First-principles data

| Formula | System | Method | Remark | C_Q(⁴⁵Sc) [MHz] |
|---|---|---|---|---|
| aluminum nitride | Sc_Al-V_N associate, charge -2, spin 1/2, about C1 symmetry, nucleus: Sc with 3 N at 2.13 to 2.18 Å, part of the defect and with the most spin | DD-PBE0 on HSE06 geometries | not checked against measurements; the sign means little, as η is near 1 | -10.0 |